Computed values

Sc at the Σ5 (001) twist grain boundary in fcc Cu, substituting for Cu, 3.13 solute atoms per nm² by PBEsol + Landauer transport (remark: the same calculation in r2SCAN missed its lab check on pure metals' clean boundaries; may not be converged) -> specific resistance added to the clean boundary's 0.228 fΩ m², specific resistance 0.388 fΩ m², mean electron reflection probability 30.1 %, Landauer conductance per area 0.7757 ×10¹⁵ S/m²
Mn substituting for Ni at the (011) twin boundary in MnP-type NiSi, 1.51 solute atoms per nm² by LDA + Landauer transport (remark: the same calculation in r2SCAN missed its lab check on pure metals' clean boundaries; what a magnetic solute adds depends strongly on the functional; the functionals differ on the solute's moment; may not be converged; its magnetic state is unsure) -> specific resistance added to the clean boundary's 0.14 fΩ m², specific resistance 1.91 fΩ m², mean electron reflection probability 52.2 %, Landauer conductance per area 0.2733 ×10¹⁵ S/m²
Si at the bcc W Σ5(001) twist boundary, sitting substitutionally on W positions, solute excess counted as 1.0 solute atoms per nm² by PBEsol + Landauer transport (remark: the same calculation in r2SCAN missed its lab check on pure metals' clean boundaries; may not be converged) -> specific resistance added to the clean boundary's -0.21 fΩ m², specific resistance 1.68 fΩ m², mean electron reflection probability 61.8 %, Landauer conductance per area 0.3679 ×10¹⁵ S/m²
substitutional Mo on Ti sites at the (131) twin boundary in C54 TiSi<sub>2</sub>, areal solute density 1.37 atoms/nm², lattice parameters ordered a < b < c by r²SCAN + Landauer transport (remark: this method missed its lab check on pure metals' clean boundaries; the solute hardly binds there; the solute's site lies off the boundary plane; may not be converged) -> specific resistance added to the clean boundary's 0.32 fΩ m², specific resistance 2.26 fΩ m², mean electron reflection probability 58.5 %, Landauer conductance per area 0.2587 ×10¹⁵ S/m²
F-doped Σ9 (221)[1-10] symmetric tilt grain boundary in fcc Ir, sitting substitutionally on Ir positions, solute excess counted as 4.51 solute atoms per nm² by LAK + Landauer transport (remark: the same calculation in r2SCAN missed its lab check on pure metals' clean boundaries; the solute changed the boundary's structure; may not be converged) -> specific resistance added to the clean boundary's 0.199 fΩ m², specific resistance 0.874 fΩ m², mean electron reflection probability 62.7 %, Landauer conductance per area 0.7178 ×10¹⁵ S/m²
S substituting for Cu at the Σ5 (310)[001] symmetric tilt grain boundary in θ-CuAl2, 1.1 solute atoms/nm² by PBEsol + Landauer transport (remark: the same calculation in r2SCAN missed its lab check on pure metals' clean boundaries; may include another fault beside the boundary; may not be converged) -> specific resistance added to the clean boundary's 0.187 fΩ m², specific resistance 0.634 fΩ m², mean electron reflection probability 37.8 %, Landauer conductance per area 0.5955 ×10¹⁵ S/m²
Mo-decorated Σ3(111)/[1-10] coherent twin GB in fcc-Rh, sitting substitutionally on Rh positions, solute excess counted as 5.33 solute atoms per nm² by r²SCAN + Landauer transport (remark: this method missed its lab check on pure metals' clean boundaries; may not be converged) -> specific resistance added to the clean boundary's 0.238 fΩ m², specific resistance 0.311 fΩ m², mean electron reflection probability 40.8 %, Landauer conductance per area 1.311 ×10¹⁵ S/m²
H-decorated Σ5 (310)[001] symmetric tilt GB in face-centred cubic Al, interstitial impurity, 0.99 impurity atoms per nm² by r²SCAN + Landauer transport (remark: this method missed its lab check on pure metals' clean boundaries; may not be converged) -> specific resistance added to the clean boundary's 0.009 fΩ m², specific resistance 0.354 fΩ m², mean electron reflection probability 33.7 %, Landauer conductance per area 0.9516 ×10¹⁵ S/m²